DFT results

We ran transition-state theory on HSE06-D3(BJ)//r2SCAN+rVV10 on tricarbonyl(2,3-dimethylbutadiene)ruthenium adsorbed on hydroxyl-covered (-111) face of monoclinic-phase HfO$_{2}$ with 2.3 singly coordinated and 2.3 bridging OH species per nm² (1.31 nm² supercell, gas pressure 10 Pa) (remark: not checked against measurements) and found that its log10 θ$_{eq}$ of the intact molecule at 250 °C, neglecting reactions is -5.0.